First-principles data

Cs<sub>3</sub>Cd<sub>2</sub>VS<sub>6</sub> (C2/c) by r2SCAN meta-GGA -> net magnetic moment μ 0.00 μ_B/atom